Computed values

PET-OMat-S+D3(BJ) (machine-learned potential) predicts that HfTi$_2$VO$_8$ (space group Pm) has a mean atomic volume of 10.9 Å³/atom.

PET-MAD-S 1.6 (machine-learned potential) gives Pb$_2$GeSe$_3$ (space group P3m1) (P3m1 site ordering, fraction of unlike pairs = 17%) a mean atomic volume of 27.2 Å³/atom.